Compound, Method, Distance between the newly bonded Ni and O atoms in the first product [Å], Mayer bond order (MBO) of the newly formed Ni–O bond in the first product, Hirshfeld partial charge on the Ni atom of the first product [e], "H-Cl distance (new bond, second product) [Å]", MBO(H–Cl) for the new bond in the second product
the gas-phase protolysis Ni(OH)Cl + H2O → Ni(OH)2 + HCl, ωB97X-D3(BJ), 1.73, 1.05, 0.48, 1.28, 0.99